Task: estimate the DFT (r2SCAN) result for Sr16Cu15Pd in P-6m2.
Answer: average DOS within approximately ±0.4 eV of the Fermi level 0.551 states/eV per atom

Task: estimate the DFT (r2SCAN) result for a neutral Mg-on-Ir antisite in SrMg8Ir4 in I4/mmm (52-atom cell).
Answer: average DOS within approximately ±0.4 eV of the Fermi level 0.563 states/eV per atom

Task: estimate the hybrid DFT (HSE06) result for the point defect Ge_Ga in B1 Fe6 Ga2 in P31m, #157 (1 in every 6 substituted).
Answer: average DOS within approximately ±0.4 eV of the Fermi level 0.313 states/eV per atom, DOS spin polarization near EF -33.74 %, total spin moment per cell 47.8 μ_B and maximum site-projected spin moment 2.983 μ_B

Task: estimate the DFT-PBEsol result for Ni substituting for Cu (site 2 of 3) in Pd4AuCu3 in P4/mmm (1 in 12).
Answer: average DOS within approximately ±0.4 eV of the Fermi level 0.955 states/eV per atom, DOS spin polarization near EF -7.55 %, total spin moment per cell 1.198 μ_B and maximum site-projected spin moment 0.667 μ_B

Task: estimate the DFT (r2SCAN) result for the point defect Cs_Rb in F6 Hg1 Na1 Rb2 in I4/m, #87 (10% Cs doping) (remark: doubtful: the average over energy may be far from the value at the Fermi level itself, and can even change the other way).
Answer: average DOS within approximately ±0.4 eV of the Fermi level 0.493 states/eV per atom

Q: What does DFT (LDA) give for the point defect Sb_Sr^0 in Pd1 Pt3 Sb4 Sr2 in P-4m2, #115 (30-site supercell)?
A: The average DOS within approximately ±0.4 eV of the Fermi level is 0.434 states/eV per atom.

Task: estimate the N12 result for In5 Ni1 in I4/mcm, #140.
Answer: average DOS within approximately ±0.4 eV of the Fermi level 0.368 states/eV per atom

Q: What does vdW-DF-cx give for the point defect Ga_Co (next to 1 Cu, 1 In and 6 Sb) in Co2 Cu2 In3 Sb3 in P3m1, #156 (1 in every 6 substituted)?
A: The average DOS within approximately ±0.4 eV of the Fermi level is 0.507 states/eV per atom.

Q: What does rev-vdW-DF2 give for the point defect V_O^0 in Ba2 O6 Re1 Yb1 in Fm-3m, #225 (40-site supercell)?
A: The average DOS within approximately ±0.4 eV of the Fermi level is 0.564 states/eV per atom.

Q: What does DFT-PBEsol give for Hf1 N1 Zr3 in Pm-3m, #221?
A: The average DOS within approximately ±0.4 eV of the Fermi level is 0.832 states/eV per atom.

Task: estimate the optB88-vdW result for Al3 Y3 Zn2 in Cmcm, #63.
Answer: average DOS within approximately ±0.4 eV of the Fermi level 0.705 states/eV per atom

Task: estimate the vdW-DF3-opt2 result for the point defect Pt_Pd (site 2 of 2) in Ge2 Na1 Pd3 in Imma, #74 (1 in every 18 substituted).
Answer: average DOS within approximately ±0.4 eV of the Fermi level 0.263 states/eV per atom

Task: estimate the DFT-PBEsol result for the point defect Bi_Te^0 (site 1 of 2) in Bi1 Ge2 Te3 Y6 in C2/m, #12 (36-site supercell) (remark: doubtful: it relaxed to a cell whose proportions differ from the given one's by over 8%).
Answer: average DOS within approximately ±0.4 eV of the Fermi level 0.216 states/eV per atom

Q: What does DFT-PBEsol give for Ru2 Y1 in P6_3/mmc, #194?
A: The average DOS within approximately ±0.4 eV of the Fermi level is 1.098 states/eV per atom.

Task: estimate the HISS result for Co2 Ru1 Ta1 in I4/mmm, #139.
Answer: average DOS within approximately ±0.4 eV of the Fermi level 0.517 states/eV per atom

Task: estimate the DFT-PBEsol result for Ca1 La3 Pt8 in Cm, #8.
Answer: average DOS within approximately ±0.4 eV of the Fermi level 0.533 states/eV per atom